First-principles data

| compound | symmetry | case | method | lowest optical phonon frequency at Γ (imaginary shown as negative) [1/cm] |
|---|---|---|---|---|
| half-Heusler MgPtSb | - | +1% biaxial strain in the (110) plane, other dimensions held | r2SCAN | 126.0 |
| Cu2ZnSiSeSTe2 | Cm, #8 | - | MACE-MPA-0 (machine-learned potential) | 57.84 |